DFT results

Within DFT-r2SCAN, Sn₂PbSSeTe (I4mm) is found to have a frequency of the lowest Γ-point optical mode (negative values denote imaginary frequencies) of -58.67 1/cm.